Calculated properties

Crystal  Symmetry  Functional  Minimum P-P distance [angstrom]  Minimum P-Pt distance [angstrom]
pyrite-type PtP2  Pa-3  rev-vdW-DF2  2.198  2.411